Calculated properties

We ran OFR2 on MgY2Ag (P4mm) and found that its density of states within about 0.2 eV of the Fermi level is 1.322 states/eV per atom, its mean Fermi velocity is 2.431 10⁵ m/s and its energy relative to the P4/mmm structure is 97.44 meV/atom.
When rhombohedral CoNi₃Si₄ (R3, no. 146) ((112̄0)-plane biaxial strain: +3%) is calculated with DFT-r2SCAN, the density of states within about 0.2 eV of the Fermi level is 0.278 states/eV per atom, the energy relative to the unstrained cell is 19.61 meV/atom and the mean in-plane stress, positive in tension is 9.220 GPa.
We ran MS0 on monoclinic InNbS₃ (P2₁/m, no. 11) and found that its density of states within about 0.2 eV of the Fermi level is 0.195 states/eV per atom.
When TaIr3Al2 (P4/mmm) (at 5 GPa) is calculated with DFT (LDA), the density of states within about 0.2 eV of the Fermi level is 0.253 states/eV per atom.
We ran LDA (VWN) on rhombohedral TaB₃ (R3̄m, no. 166) and found that its density of states within about 0.2 eV of the Fermi level is 0.083 states/eV per atom.
We ran DFT-PBEsol on monoclinic La₄NbAs₂Te (P2/m, no. 10) and found that its density of states within about 0.2 eV of the Fermi level is 1.157 states/eV per atom, its shear modulus (Hill average) is 25.12 GPa, its Young's modulus (Hill average) is 66.13 GPa, its Poisson's ratio (Hill average) is 0.316, its longitudinal speed of sound in a polycrystal is 3.779 km/s and its transverse speed of sound in a polycrystal is 1.960 km/s.
We ran DFT-HSE06 on 211 MAX phase Ti₂AlC (+2% uniaxial strain parallel to [0001]) and found that its density of states within about 0.2 eV of the Fermi level is 0.240 states/eV per atom, its energy relative to the unstrained cell is 4.988 meV/atom and its uniaxial stress, positive in tension is 5.620 GPa.
When orthorhombic BiSbSTe₂ (Imm2, no. 44) is calculated with DFT-r2SCAN, the density of states within about 0.2 eV of the Fermi level is 0.543 states/eV per atom.
When hexagonal RhCo₆Pt (P6̄m2, no. 187) is calculated with BEEF-vdW, the density of states within about 0.2 eV of the Fermi level is 0.751 states/eV per atom, the spin polarisation near the Fermi level is -55.30 %, the largest spin moment on one atom is 1.724 μB, the magnetocrystalline anisotropy (positive for an easy axis) is 0.017 meV/atom, the magnetocrystalline anisotropy per volume (positive for an easy axis) is 0.239 MJ/m³ and the orbital moment of the most magnetic element is 0.070 μB.
We ran DFT-r2SCAN on Mn8Ge (I4/mmm) (+1.6% biaxial strain in the (001) plane, other dimensions held) and found that its density of states within about 0.2 eV of the Fermi level is 1.075 states/eV per atom, its energy relative to the unstrained cell is 9.291 meV/atom and its mean in-plane stress, positive in tension is 8.355 GPa.
When NaZn4As3 (R-3m) is calculated with DFT-PBEsol, the density of states within about 0.2 eV of the Fermi level is 0.060 states/eV per atom.
When trigonal V₂AgTe₄ (P3m1, no. 156) is calculated with rev-vdW-DF2, the density of states within about 0.2 eV of the Fermi level is 0.683 states/eV per atom, the spin polarisation near the Fermi level is -32.51 % and the largest spin moment on one atom is 0.493 μB.
When orthorhombic CaZn (Pnma, no. 62) is calculated with optPBE-vdW, the density of states within about 0.2 eV of the Fermi level is 0.817 states/eV per atom.
We ran DFT (LDA) on tetragonal CaAuGa₆ (P4/mmm, no. 123) ((001)-plane biaxial strain: +3%) (remark: doubtful: the k-mesh, or the interpolation on it, may be too coarse) and found that its density of states within about 0.2 eV of the Fermi level is 0.320 states/eV per atom.
We ran DFT-PBEsol on Al4N3As (Cm) and found that its density of states within about 0.2 eV of the Fermi level is 0.063 states/eV per atom.
We ran MS-PBEl on hexagonal Hf₃Pt₂NiAl₃ (P6̄2m, no. 189) (+2.4% uniaxial strain parallel to [0001]) and found that its density of states within about 0.2 eV of the Fermi level is 0.388 states/eV per atom.